Computed values

1. MgO (magnesia) (Fm-3m), Tc_Mg, defect charge +2, electron spin 3/2, local symmetry close to Oh: r²SCAN on HSE06 geometries summed spin population Σρ(Mg) 0.03 electrons, summed spin population Σρ(O) 0.66 electrons, summed spin population Σρ(Tc) 2.31 electrons